DFT results

Cu2O (Fm-3m); WC; mean density of states in a window of roughly ±0.2 eV centred on EF 1.410 states/eV per atom; average electron speed at the Fermi level 1.102 10⁵ m/s
SrSc2Te4 (P2/m); PBEsol; cell volume per atom 32.4 Å^3/atom
Sb3InSe2S2Te2 (Cm); TASK; calculated Eg^dir 0.845 eV
ordered MgS0.25Te0.75 (Amm2); HSE06; calculated energy gap 2.49 eV
LaPdPb2Si (I4mm); rev-vdW-DF2; cell volume per atom 25.5 Å^3/atom
HfSi2S6 (P-31m); LDA (remark: doubtful: it includes the strain energy of another functional's geometry); formation energy per atom -0.97 eV per atom
Sc2PN (R-3m); r2SCAN; crystal density 3.804 g/cc; average nearest-neighbour interatomic distance 2.393 Å; a-axis lattice constant 3.413 Å; cell length c 17.51 Å; ⟨dNN⟩ (N site, 6-fold coordination) 2.329 Å
Rb2Ag2ThO4 (C2/m), cell parameters taken from Rb2Na2ThO4; DD-r2SCANH; calculated energy gap 3.39 eV
CdAlSbSe (R3m), cell parameters taken from CdAlSbS; DD-RSH-CAM; calculated energy gap 1.64 eV
Hf2SnS2Se4 (P3m1), [11-20] axis strained by +2%, remaining dimensions unchanged; TASK; calculated Eg^dir 2.146 eV
Si7C (P-4m2), -2.4% biaxial strain parallel to (110), zero out-of-plane strain; PBEsol; calculated energy gap 0.00 eV
BiAlF6 (R-3), P = 8 GPa; HSE06; a-axis lattice constant 4.884 Å; cell length c 13.93 Å; crystal density 6.059 g/cc; average nearest-neighbour interatomic distance 1.844 Å; smallest first-neighbour distance of bismuth 2.255 Å; maximum first-shell Bi–neighbour separation r_max 2.255 Å
SrSbAs (Cmcm); PBEsol; crystal density 5.643 g/cc; average nearest-neighbour interatomic distance 2.940 Å; a-axis lattice constant 4.342 Å; lattice constant b 18.01 Å; cell length c 4.280 Å; ⟨dNN⟩ (Sb site, 8-fold coordination) 3.258 Å
TaRu3Al2 (P4/mmm); LDA; mean density of states in a window of roughly ±0.2 eV centred on EF 0.385 states/eV per atom
Zr2Pt2AlSb (I-42d); PBEsol (remark: doubtful); harmonic average of the effective mass of holes over crystal directions 0.777 m₀
VIr3 (P63/mmc); HSEsol (remark: doubtful); mean density of states in a window of roughly ±0.2 eV centred on EF 0.300 states/eV per atom